[r²SCAN] Hf5Ge4 (P63/mcm, hexagonal), neutral Ge vacancy defect (Vac_Ge) (8-fold site), 36-atom cell: mean outward relaxation of the nearest neighbours around the defect = -0.059 Å, greatest distance moved by any host atom = 0.076 Å
[HSE] ordered MoS1.5Te0.5 (Pmm2, orthorhombic), substitutional Bi impurity at the Mo site (Bi_Mo) (site 4 of 4), 1 in 8: calculated electronic gap between occupied and empty levels = 0.000 eV
[GGA-PBEsol] WV2O6 (P42/mnm): total magnetic moment per atom = 0.4 μB/atom
[r2SCAN+rVV10] Tl4Br3At (Cmmm, orthorhombic), substitutional Pb impurity at the Tl site (Pb_Tl) (next to 2 At and 4 Br), 1 in 16 (remark: doubtful: it includes the strain energy of another functional's geometry): ΔE_sub = 1.3 eV
[PET-OMat-S (machine-learned potential)] Ba2SnTeS6 (Pmn21): ΔE_f = -0.9 eV per atom
[DFT-LDA] Ca5InGa2 (Fmmm), neutral In interstitial, 32-atom cell, from the pure elements (remark: doubtful: it includes the strain energy of another functional's geometry): energy of formation = 0.0 eV
[HSE] Ag4Zn2Ga5 (C2/m), (001) surface, 12.6 Å film: calculated energy gap = 0.0 eV
[HISS] Pd2S3 (Pmmn, orthorhombic), free-standing 2D crystal, 2 layers (remark: doubtful: this k-mesh is coarse for a metal): conduction band minimum below the vacuum level = 4.4 eV
[r²SCAN] Ba2IrPt3Ge4 (P-4m2), neutral Ba interstitial, 30-atom cell: greatest distance moved by any host atom = 1.119 Å
[vdW-DF3-opt2] IrO2 (P42/mnm): DOS within ~0.4 eV of E_F = 0.482 states/eV per atom
[GGA-PBEsol] CsRbZn2P2 (P-3m1, trigonal), (11-20) surface, 10.2 Å film: conduction band minimum below the vacuum level = 2.2 eV
[vdW-DF-C09] BaYCuSe3 (P21/m, monoclinic), (0 1 0) surface, 6.1 Å film: VBM depth below vacuum = 4.1 eV
[vdW-DF2] Pd5Ni (R32, rhombohedral), (10-10) surface, 5.4 Å film (remark: doubtful: it includes the strain energy of another functional's geometry): surface formation energy = 1.2 J/m2
[GGA-PBEsol] LaPt3Sn (P4mm), neutral Pt vacancy (10-fold site), 30-atom cell: DOS within ~0.4 eV of E_F = 0.435 states/eV per atom
[HSE] ordered In0.875Ga0.125As (Cm, monoclinic): calculated widest band gap in the vicinity of the Fermi level = 0.425 eV, calculated electronic gap between occupied and empty levels = 0.425 eV
[GGA-PBEsol] BaAs2Te2Se6 (P-1, triclinic): lattice parameter a = 5.481 Å, unit cell dimension b = 7.171 Å, c lattice constant = 8.623 Å